Simulation summary

- Sn on Ga's site with added H near the interface of amorphous SiO2 on amorphous InGaZnO4 (model 2), 3.9 Å into the amorphous InGaZnO4 from interface 1: r2SCAN (remark: one site in one model; shallow levels aren't counted) lowest-formation-energy charge state across the whole amorphous InGaZnO4 band gap 2 e
- H interstitial near the amorphous Al2O3/amorphous InGaZnO4 interface, 6.5 Å into the amorphous InGaZnO4 from interface 2, bonded to 1 O at charge +1, bonded to 2 Zn at charge -1: r2SCAN (remark: one site in one model; shallow levels aren't counted) lowest-formation-energy charge state across the whole amorphous InGaZnO4 band gap 1 e